We ran ωB97M-V/SMD//B3LYP-D4 on the second transition state in the aqueous cleavage of the Ge-Ge bond of GeH(GeH3)(SiH3)-GeH3 (a cluster model of SiGe) by water (3 further explicit waters, in pure water, direct path with no adduct; at this point: Ge-O breaks and H transfer) and found that its IAO net charge q(Ge) of the central atom is 0.47 e and its leaving-germanium IAO charge is -0.17 e.
We ran DD-PBE0 on HSE06 geometries on a Si_Al-V_Al pair in α-Al2O3 (R-3c, no. 167) (charge 0, spin 1, about C1 symmetry, nucleus: Al with 6 O at 1.82 to 1.99 Å, 1.94 Å from the atom with the most spin) and found that its e²qQ/h of ²⁷Al is 3.50 MHz and its Voronoi spin population of the atom is -0.007 electrons.